Simulation summary

crystal & space group & functional & result \\
\hline
orthorhombic Y$_{5}$O$_{4}$F$_{7}$ & No. 41 & r2SCAN meta-GGA & m*$_{DOS}$ (electrons) 1.6 m_e; effective DOS N$_{c}$ (T = 300 K) 5e+19 cm^-3; CB1–CB2 separation 0.00 eV; hole effective mass 2.2 m_e; hole DOS effective mass 4.4 m_e; effective DOS N$_{v}$ (T = 300 K) 2.3e+20 cm^-3 \\
cubic TiCoCuSn & No. 216 & r2SCAN meta-GGA & effective mass of electrons 0.60 m_e \\
chalcopyrite GaSb$_{0.5}$As$_{0.5}$ & - & r²SCAN+rVV10 & Ga 4s orbital occupancy per atom 1.1; Ga 4s-band center vs. VBM (occupied states) -7.02 eV; Ga 4p orbital occupancy per atom 1.9; Sb 5s orbital occupancy per atom 1.4; Sb 5s-band center vs. VBM (occupied states) -9.51 eV; Sb 5p orbital occupancy per atom 3.4 \\
Cs3Tl2NpF9 & P-3m1 & r²SCAN+U & average Bader volume of Cs 40.2 Å3; average Bader volume of Tl 28.9 Å3; average Bader volume of Np 16.8 Å3; average Bader volume of F 18.7 Å3 \\
tetragonal TiWCr & No. 107 & r2SCAN meta-GGA & magnetic moment per atom 0.1 μB/atom \\
LaZn3Ga & I4mm & r2SCAN meta-GGA & principal component of the electric field gradient at the lanthanum site 7.15 ×10²¹ V/m²; La quadrupolar asymmetry parameter η$_{Q}$ 0.00; magnitude of C$_{Q}$(La) 35.6 MHz; highest pure quadrupole resonance frequency of lanthanum 7.63 MHz; principal component of the electric field gradient at the gallium site 2.80 ×10²¹ V/m²; Ga quadrupolar asymmetry parameter η$_{Q}$ 0.00 \\
orthorhombic LaEu$_{3}$V$_{4}$O$_{16}$ & No. 21 & r²SCAN shifted to the HSE06 gap & direct absorption edge (α = 1 μm⁻¹) 3.35 eV; calculated absorption onset relative to the band gap 0.01 eV; direct absorption edge (α = 10 μm⁻¹) 3.38 eV; direct absorption coefficient at 589 nm 0.00 per μm; ideal solar cell efficiency η (thickness L = 0.5 μm, direct absorption) 2.0 % \\
tetragonal RbK2ZnCl5 & I4/mcm, tetragonal & r²SCAN+rVV10 & VB1–VB2 splitting 0.03 eV \\
BiInSe2 & R3m & HSE06 hybrid DFT & calculated minimum direct band gap 0.61 eV; calculated electronic band gap E$_{g}$ with SOC included 0.20 eV; calculated smallest direct gap including spin–orbit coupling (SOC) 0.20 eV \\
monoclinic BaMnGe$_{2}$S$_{6}$ & No. 15 & r2SCAN meta-GGA & C$_{11}$ 82.0 GPa; C$_{12}$ 30.2 GPa; C$_{13}$ 29.6 GPa; C$_{22}$ 71.8 GPa; C$_{23}$ 32.0 GPa; C$_{33}$ 82.6 GPa \\
tetragonal NbV$_{2}$W & No. 123 & r2SCAN meta-GGA & formation energy from the elements 0.0 eV atom⁻¹ \\
monoclinic C$_{2}$H$_{2}$BNF$_{4}$ & No. 4 & r²SCAN+rVV10 & average QTAIM charge of C 0.92 e; average QTAIM charge of H 0.17 e; average QTAIM charge of B 2.50 e; average QTAIM charge of N -1.47 e; average QTAIM charge of F -0.80 e \\
β-TeI & C2/m & r²SCAN shifted to the HSE06 gap + spin-orbit coupling & calculated absorption onset relative to the band gap 0.23 eV; direct absorption edge (α = 10 μm⁻¹) 1.71 eV; direct absorption coefficient at 589 nm 22 per μm; ideal solar cell efficiency η (thickness L = 0.5 μm, direct absorption) 26.2 % \\
monoclinic LiUO$_{2}$(BO$_{3}$) & No. 14 & r2SCAN meta-GGA & m*$_{DOS}$ (electrons) 22 m_e; effective DOS N$_{c}$ (T = 300 K) 2.6e+21 cm^-3; CB1–CB2 separation 0.00 eV; hole effective mass 1.3 m_e; hole DOS effective mass 3.9 m_e; effective DOS N$_{v}$ (T = 300 K) 2e+20 cm^-3 \\
R-Nb$_{2}$O$_{5}$ & No. 12 & r2SCAN meta-GGA & average Bader volume of Nb 9.5 Å3; average Bader volume of O 15.3 Å3 \\
trigonal AcZnSnH & No. 156 & HSE06 hybrid DFT & calculated bandgap energy 0.7 eV \\
tetragonal CeRuSi$_{3}$ & No. 107 & r2SCAN meta-GGA & magnetic moment per atom 0.0 μB/atom \\
tetragonal Na$_{2}$SrUF$_{8}$ & No. 119 & r²SCAN+U & average QTAIM charge of Na 0.92 e; average QTAIM charge of Sr 1.72 e; average QTAIM charge of U 2.89 e; average QTAIM charge of F -0.81 e \\
triclinic C$_{14}$H$_{30}$CuN$_{8}$O$_{2}$S$_{2}$ & No. 2 & HSE06 hybrid DFT & maximum absolute site-projected moment within Cu spheres 0.67 Bohr magnetons \\
hexagonal SrZnGa & No. 187 & r2SCAN meta-GGA & C$_{11}$ 96.6 GPa; C$_{12}$ 20.7 GPa; C$_{13}$ 34.7 GPa; C$_{33}$ 32.9 GPa; C$_{44}$ 29.3 GPa \\
monoclinic K$_{2}$EuGeSe$_{5}$ & No. 14 & r²SCAN+rVV10 & electron effective mass at 2° from [101] 0.55 m_e; m$_{e}$* along b 1.1 m_e; electron effective mass at 14° from [10$\bar{1}$] 1.4 m_e \\
monoclinic Ba$_{5}$Pb$_{3}$Cl & No. 12 & r2SCAN meta-GGA & Cl 3p orbital occupancy per atom 5.8; occupied Cl 3p band center relative to the Fermi level -5.97 eV \\
orthorhombic Ag$_{3}$Au$_{4}$ & No. 71 & r2SCAN meta-GGA & formation energy from the elements -0.1 eV atom⁻¹ \\
Y3Mg3IrCuGa & P-6 & r2SCAN meta-GGA & unscreened plasma frequency 3.37 eV; r.m.s. Fermi speed 3.50 ×10⁵ m/s; product of electrical resistivity ρ and carrier mean free path λ 17.7 ×10⁻¹⁶ Ω m²; lowest Drude plasma frequency 2.70 eV; Drude plasma energy (maximum over directions) 4.42 eV; ρ$_{0λ}$ along the best axis 10.1 ×10⁻¹⁶ Ω m² \\
Cu3O2Cl2 & P-1 & r²SCAN+rVV10 shifted to the HSE06 gap & refractive index at 589 nm at 50° to the c axis 2.19; refractive index at 589 nm for light polarized at 21° to b 2.53; RI at 589 nm (vibration direction 10° from a) 2.64 \\
orthorhombic Sc$_{2}$SiS & No. 63 & r2SCAN meta-GGA & average QTAIM charge of Sc 1.54 e; average QTAIM charge of Si -1.52 e; average QTAIM charge of S -1.56 e \\
Fe2CrAl & P4/mmm & r2SCAN meta-GGA & N(E$_{F}$) 0.77 per eV per atom \\
Ba2Ta3WO12 & R-3m & HSE06 hybrid DFT & calculated bandgap energy 1.7 eV \\
orthorhombic Sc$_{3}$Zr & No. 44 & r2SCAN meta-GGA & ħω_p (intraband, unscreened) 2.50 eV; lowest unscreened intraband plasma energy over electric-field directions 2.11 eV; lowest plasmon energy 7.87 eV; fraction of incident sunlight absorbed by an opaque specimen 44 %; T$_{vis}$ of a 10 nm film 21 %; width of the photon-energy range with hyperbolic dispersion 0.00 eV \\
monoclinic PbTiF$_{5}$ & No. 15 & r²SCAN+U & size of the spin moment per titanium atom with spin-orbit interaction included 0.69 Bohr magnetons \\
cubic V$_{6}$NiGe & No. 200 & r2SCAN meta-GGA & average Bader volume of V 11.6 Å3; average Bader volume of Ni 15.8 Å3; average Bader volume of Ge 18.1 Å3 \\
Nb2Ni2Ru & P4/mbm & r2SCAN meta-GGA & interband imaginary permittivity ε″ at 3 eV 30; interband imaginary permittivity ε″ at 5 eV 11 \\